Compound; Symmetry; Functional; Remark; Energy of mixing from AuF2 and CuF2 in the Cmce structure [meV/atom]
CuAuF4; C2/m; r2SCAN+rVV10; doubtful: the cell and its end members may not have kept one structure; 0.302